Simulation summary

Compound	Case	Theory	Remark	Result
amorphous In-Ga-Zn oxide (In:Ga:Zn = 2:1:2)	O atom (bonded to 3 In and 1 Zn; 3.33 Å from the defect) at an O vacancy (charge 0; the missing O was bonded to 1 In, 1 Ga and 2 Zn; nearest metals Zn at 1.5 Å, Ga at 1.7 Å, In at 1.9 Å, Zn at 2.6 Å and Zn at 3.6 Å)	LAK on r2SCAN geometries	such values missed their lab check; a learned potential made the glass	C_Q (e²qQ/h) of ¹⁷O -1.23 MHz
the reaction CH3CC* → CH2CC* + H* on Si-terminated CoSi2(111)	-	r2SCAN+rVV10//rev-vdW-DF2	the same calculation in rev-vdW-DF2 missed its lab check	transition-state energy relative to the adsorbed reactant 1.68 eV